{"compound": "ruthenium monoaluminide (RuAl)", "space_group": "Pm-3m", "system": "V_Al–N complex, 1 Al and 4 Ru neighbouring N, after migration of one Ru from its own sublattice to that of Al", "method": "r2SCAN", "smallest ħω of the three localized N modes in a rigid host lattice [meV]": 57, "N vibrational energy ħω (middle of three modes, frozen host lattice) [meV]": 65, "energy of the highest of the three local vibrational modes of N in a frozen host lattice [meV]": 108}
{"compound": "molybdenum (Mo)", "space_group": "Im-3m", "system": "nitrogen at an interstitial site, lowest-energy site, N coordinated by 6 Mo", "method": "r2SCAN", "smallest ħω of the three localized N modes in a rigid host lattice [meV]": 45, "N vibrational energy ħω (middle of three modes, frozen host lattice) [meV]": 45, "energy of the highest of the three local vibrational modes of N in a frozen host lattice [meV]": 102}